Simulation summary

| formula | symmetry | system | theory | remark | result |
|---|---|---|---|---|---|
| La2LuSn2 | Immm, #71 | - | OFR2 | - | calculated band gap 0.0 eV |
| TiNbC | P-3m1, #164 | P-3m1 order with 12% unlike pairs | GGA-PBEsol | - | volume 13 Å³ per atom |
| SrZrN2 | I-42d | - | r2SCAN meta-GGA | - | calculated smallest direct gap 2.870 eV |
| RhTeBr | C2/m, #12 | - | rev-vdW-DF2 | - | hole mass (harmonic mean over directions) 0.766 m_e |
| BaZrN2 | R-3m, #166 | +1.6% biaxial strain in the (10-10) plane | r2SCAN meta-GGA | - | lattice constant a 3.409 Å; lattice constant c 19.21 Å; density 6.533 g/cm³; mean distance to the nearest neighbour 2.417 Å; shortest distance from N to its first shell of neighbours 2.282 Å; longest distance from N to its first shell of neighbours 2.318 Å |
| ordered Sr2Zn0.5Cd0.5Si2OS6 | P-4, #81 | - | MACE-MPA-0 (machine-learned potential) | - | bulk modulus 41 GPa |
| RbTe | P-62m, #189 | at 0.5 GPa | LC-ωPBE | - | calculated smallest direct gap 6.660 eV |
| TiV2NbO8 | P2/m, #10 | at 5 GPa | HSE06 hybrid DFT | - | calculated band gap 0.0 eV |
| TaWS2Se2 | - | nanosheet | HSE06 hybrid DFT | - | density of states within about 0.2 eV of the Fermi level 0.286 states/eV per atom |
| V3Nb2Al | P4/mmm | - | PET-OMat-S (machine-learned potential) | - | elastic constant C44 7.77 GPa; Poisson's ratio (Hill average) 0.425; longitudinal speed of sound in a polycrystal 5.338 km/s; transverse speed of sound in a polycrystal 1.926 km/s; elastic Debye temperature 260.9 K |
| Ti9Al3CN2 | P-3m1, #164 | - | HSE06 hybrid DFT | - | density of states within about 0.4 eV of the Fermi level 0.607 states/eV per atom |
| KCdCrBr6 | P312, #149 | +0.5% biaxial strain in the (0001) plane | SevenNet-l3i5 (machine-learned potential) | - | volume 35 Å³ per atom |
| ordered TaMo0.5W0.5S4 | Pmm2, #25 | - | rVV10 | - | volume 19 Å³ per atom |
| ordered Mg0.1Cd0.3Zn0.6S | Pm, #6 | - | OFR2 | - | hole mass (harmonic mean over directions) 0.528 m_e |
| ordered NbMo0.5W0.5Se4 | Pm, #6 | -1% biaxial strain in the (001) plane | GFN1-xTB (tight binding) | doubtful: it relaxed to a cell whose proportions differ from the given one's by over 8% | volume 18 Å³ per atom |
| Cd3SnHgSe5 | R3m, #160 | - | WC | - | density of states within about 0.2 eV of the Fermi level 0.162 states/eV per atom |